Task: estimate the LC-ωPBE result for a Ge dangling bond backed by two Si and one Ge near the interface of SiO$_{2}$ on relaxed Si$_{0.5}$Ge$_{0.5}$(001) (0.9 Å into the Si0.5Ge0.5 from interface 1, total charge 0, reaction: Ge• + HCl → Ge-Cl + H) (remark: one path at one site in one model; the released atom ends up bonded, not free; an end point may not be fully relaxed; the path dips below its start; not checked against measurements).
Answer: energy change from the isolated neutral dangling bond and gaseous HCl to the initial state 1.02 eV

Task: estimate the DFT-r2SCAN result for an unsaturated Ge bond with Ge_2Si back-bonds near the SiO$_{2}$/Si$_{0.25}$Ge$_{0.75}$(001) interface, Si$_{0.25}$Ge$_{0.75}$ being strain-free (0.5 Å into the Si0.25Ge0.75 from interface 2, total charge 0, reaction: Ge• + HCl → Ge-Cl + H) (remark: one path at one site in one model; not checked against measurements).
Answer: energy change from the isolated neutral dangling bond and gaseous HCl to the initial state -0.09 eV, energy of the final state with respect to the neutral dangling bond plus free HCl 1.07 eV and total-energy change from separated reactants to separated products 1.12 eV

Task: estimate the HISS result for the •Ga≡N3 defect near the interface of SiO$_{2}$ on polar-face Al$_{0.25}$Ga$_{0.75}$N (0.6 Å into the Al0.25Ga0.75N from interface 1, the metal face, (0001), of Al0.25Ga0.75N against SiO2, total charge 0, reaction: among the atoms of Ga• + HCl, a step that breaks Ga-Cl, Ga-H, Ga-O and Cl-H and forms Al-Cl and O-H) (remark: one path at one site in one model; not checked against measurements).
Answer: energy change from the isolated neutral dangling bond and gaseous HCl to the initial state -0.29 eV and energy of the final state with respect to the neutral dangling bond plus free HCl -1.28 eV

Q: What does r2SCAN+rVV10 give for Ge dangling bond back-bonded to two Ge and one O near the SiO$_{2}$/Ge(001) interface (0.6 Å into the Ge from interface 1, total charge 0, reaction: Ge• + HCl → Ge-Cl + H) (remark: one path at one site in one model; the released atom ends up bonded, not free; an end point may not be fully relaxed; may include a change elsewhere in the stack; the path dips below its start; not checked against measurements)?
A: The energy change from the isolated neutral dangling bond and gaseous HCl to the initial state is 0.14 eV.